Computed values

| Crystal | Space group | System | Functional | Result |
|---|---|---|---|---|
| SnSiO3 | R-3 | - | MACE-MPA-0 (machine-learned potential) | cell volume per atom 14.4 Å³ per atom |
| CaSn | Cmcm | under uniaxial strain of -2% in the [001] direction | DFT-PBE | d_max from Ca to its first coordination shell 3.805 angstrom; average transverse strain 0.515 % |
| HfSn2SiO8 | Cmmm | -1.5% (001) biaxial strain | DFT-PBEsol | effective mass of electrons 0.30 m₀ |
| CuInBr4 | C2/m | with the lattice vectors of CuGaBr4 | PBE+D3(BJ) | avg. NN distance rNN 2.634 angstrom; average In-site bond length (6 nearest neighbors) 2.692 angstrom |
| TaWC2 | R-3m | - | PET-OMAD-S (machine-learned potential) | cell volume per atom 10.6 Å³ per atom |
| 2H-tantalum diselenide | - | - | PBE+D3(BJ) | electronic DOS in a window of about ±0.2 eV centered on the Fermi energy 0.814 states/eV per atom; relative total energy (R3m phase taken as zero) 5.66 meV per atom |
| CsAsF6 | R-3 | on the lattice of RbAsF6 | DFT-PBEsol | avg. NN distance rNN 1.918 angstrom; average Cs-site bond length (12 nearest neighbors) 3.053 angstrom |
| MoSiC2 | Ima2 | - | DFT-PBEsol | theoretical bandgap energy 0.00 eV |